Simulation summary

Task: estimate the PBEsol result for a (11-20) slab of MgSc4C2S (P-6m2, No. 187) (film 8.4 angstroms in thickness).
Answer: work function φ 3.23 eV

Task: estimate the HSE06 result for Au at the Pd position in CoPdZn6 (P4/mmm, No. 123) (on 1 of 4 sublattice sites) (remark: doubtful: it includes the strain energy of another functional's geometry).
Answer: substitution energy 1.11 eV